Computed values

[PBE0-D3(BJ)/SMD//B3LYP-D4] aqueous cleavage of the Sn-O bond of Sn(CH3)2(OH)-OSn(OH)2CH3 (a cluster model of a tin-oxo resist) by F⁻, microsolvated by 3 extra waters, 1 mol/L etchant, metal binds the entering ligand first (remark: this method missed its lab check; the change with temperature is unreliable; rough, as its top isn't a saddle; the metal has fewer neighbors than in many solids, so may react far more easily than its film; the metal may hold too few waters; ωB97M-V's barriers on metals are below measured ones; forms with a further bridge, which can be much lower, were left out): log₁₀(k_TST/s⁻¹) per bond (80 °C, [etchant] = 1 M) = 6.5
[ωB97M-V/C-PCM//B3LYP-D4] the aqueous cleavage of the Si-Si bond of Si(OH)-Si at a corner of a ten-atom cage cut from silicon and capped with H, as on a (111) face (a cluster model of silicon) by water (helped by H3PO4), 3 further explicit waters, etchant at 1 mol/L, associative path (remark: this method missed its lab check; the change with temperature is unreliable): log₁₀(k_TST/s⁻¹) per bond (80 °C, [etchant] = 1 M) = -4.0, log₁₀(k_TST/s⁻¹) per bond (160 °C, [etchant] = 1 M) = -2.9
[PBE0-D3(BJ)/SMD//B3LYP-D4] aqueous cleavage of the Si-O bond of Si(OSiH3)2(O⁻)-OSiH3 (a cluster model of SiO2 in an alkali) by HF with H3O⁺, 3 additional explicit water molecules, 1 M preassociated etchant, associative pathway (remark: this method missed its lab check; the change with temperature is unreliable): log10 of the Eyring rate constant per bond (s⁻¹) at 80 °C and 1 M preassociated etchant = 5.4
[r²SCAN-D4/SMD//B3LYP-D4] aqueous cleavage of the Si-N bond of Si(NH2)F2-NHSiH3 (a cluster model of silicon nitride) by the HO2⁻ anion with its O-O bond intact, associative pathway, 3 additional explicit waters, etchant concentration 1 mol/L (remark: this method missed its lab check; the change with temperature is unreliable; ωB97M-V's Si-N barriers are far below those from measured etch rates): log₁₀(k_TST/s⁻¹) per bond (80 °C, [etchant] = 1 M) = 7.4
[LC-ωPBE-D3(BJ)/SMD//B3LYP-D4] the aqueous cleavage of the Si-N bond of SiF3-NHSiH3 (a cluster model of silicon nitride) by OH⁻, 2 further explicit waters, etchant at 1 mol/L, associative path (remark: this method missed its lab check; the change with temperature is unreliable; ωB97M-V's Si-N barriers are far below those from measured etch rates): log₁₀(k_TST/s⁻¹) per bond (80 °C, [etchant] = 1 M) = 4.2
[LC-ωPBE-D3(BJ)/SMD//B3LYP-D4] H3PO4-assisted hydrolysis of the Si–O bond in SiF3-OZr(OH)3 (zirconium silicate cluster model) in aqueous solution, associative pathway, 3 additional explicit waters, etchant concentration 1 mol/L (remark: this method missed its lab check; the change with temperature is unreliable; the metal has fewer neighbors than in many solids, so may react far more easily than its film; the metal may hold too few waters; forms with a further bridge, which can be much lower, were left out): log₁₀(k_TST/s⁻¹) per bond (80 °C, [etchant] = 1 M) = 5.5, log₁₀(k_TST/s⁻¹) per bond (160 °C, [etchant] = 1 M) = 6.9
[PBE0-D3(BJ)/SMD//B3LYP-D4] Ge-Ge bond scission of the Ge model cluster Ge(OH)3-GeH3 by H3O⁺-mediated acid hydrolysis in water, associative pathway, 3 additional explicit waters, etchant concentration 1 mol/L (remark: this method missed its lab check; the change with temperature is unreliable; probably too high, as the hydronium must stay beside the bond; ωB97M-V's barriers for Ge and SiGe are far above those from measured etch rates): log₁₀(k_TST/s⁻¹) per bond (80 °C, [etchant] = 1 M) = -18.7, log₁₀(k_TST/s⁻¹) per bond (160 °C, [etchant] = 1 M) = -15.0
[r²SCAN-D4/SMD//B3LYP-D4] aqueous oxidation of the Si-P bond of SiH2(OH)-PH2 (a cluster model of phosphorus-doped silicon) by H2O2 with HF, nonconcerted oxidation, 3 additional explicit H₂O, 1 M preformed etchant complex (remark: this method missed its lab check; the change with temperature is unreliable): log10 of the Eyring rate constant per bond (s⁻¹) at 80 °C and 1 M preassociated etchant = 4.4